[HSE06] Hf1 O1 Ti2 (Cmmm), (100) surface, t_film = 6.9 Å (remark: doubtful: it includes the strain energy of another functional's geometry): surface energy = 2.06 J/m2
[r²SCAN+D4] paraelectric α-K₂ZnBr₄, Cu_Zn center, 25% Cu doping: net spin moment of the cell = 1 μB, largest spin moment on one atom = 0.512 μB
[PET-OMAD-S (machine-learned potential)] SrScCuTe3 (P21/m), (010) surface, 4.2 Å film: surface energy = 0.42 J/m2
[PBEsol] stannite Cu₂ZnSnSe₄, In_Cu center, sublattice concentration 1/10: calculated gap between filled and empty levels = 0.000 eV
[LDA] Pd1 Pt2 (I4/mmm): density of states within about 0.2 eV of the Fermi level = 1.941 states/eV per atom, mean Fermi velocity = 3.338 10⁵ m/s
[r2SCAN] Cu1 Nb1 Ru1 (I4mm): volume = 14.5 Å³/atom
[r2SCAN] As1 Cu1 Mg1 (P6₃mc), (101̄0) surface, t_film = 7.1 Å: mean distance to the nearest neighbour = 2.459 Å, distance between the film's outermost nuclei = 5.912 Å, shortest distance between two atoms = 2.297 Å
[PBEsol+DMFT] TiAu2Al, (110) film, about 9 Å thick, with Tl for the outermost Al: calculated band gap = 0.00 eV
[optB88-vdW] Cu1 Pd7 (Fm3̄m), neutral Vac_Pd center (next to 2 Cu and 10 Pd), 32-atom supercell (remark: doubtful): density of states within about 0.4 eV of the Fermi level = 1.394 states/eV per atom
[HSE06] B1 C1 Rh1 Y1 (P4/nmm), Si_C center, sublattice concentration 1/8 (remark: doubtful): substitution energy = -0.58 eV
[PBEsol] Pb1 Rh6 Sn1 (Cmmm) (remark: doubtful: it relaxed to a cell whose proportions differ from the given one's by over 8%): volume = 15.2 Å³/atom
[r²SCAN+rVV10] B4 H16 Li1 Y1 (P4̄2m), neutral Vac_B center, 44-atom supercell: net spin moment of the cell = 1 μB, largest spin moment on one atom = 0.362 μB
[r2SCAN] Cu2 Ni1 Rh1 (R3̄m): density of states within about 0.2 eV of the Fermi level = 0.924 states/eV per atom, mean Fermi velocity = 3.594 10⁵ m/s, spin polarisation near the Fermi level = -52.29 %, largest spin moment on one atom = 0.561 μB
[PBEsol] As2 Ba1 Mg2 (I4/mmm), neutral Liᵢ center, 45-atom cell, chemical potentials of the pure elements (remark: doubtful): formation energy = 0.93 eV
[PET-OMAD-S (machine-learned potential)] ordered GeS₀.₁₂₅Se₀.₆₂₅Te₀.₂₅ (Pm), Sb_Ge center (site 6 of 8), sublattice concentration 1/16 (remark: doubtful: it includes the strain energy of another functional's geometry): substitution energy = 0.25 eV
[HSE06] ordered Cd₀.₂₅Hg₀.₂₅Mg₀.₅S₀.₂₅Se₀.₇₅ (Cm): volume = 26.9 Å³/atom